WVS3Se (space group P3m1)
functional: PBE
net magnetic moment μ: 0.13 μ_B/atom

Mn6AuZnN2 (space group P4/mmm)
functional: SCAN
net magnetic moment μ: 1.86 μ_B/atom

tetragonal Ga2 Pd2 Sm1 (space group I4/mmm, #139), biaxially strained by +1% in the (110) plane
functional: LDA (VWN)
net magnetic moment μ: 1.20 μ_B/atom

monoclinic Cd1 Mn1 Se1 Te1 (space group Cm, #8), +1.5% strain along [100], no Poisson relaxation
functional: PBEsol
net magnetic moment μ: 0.00 μ_B/atom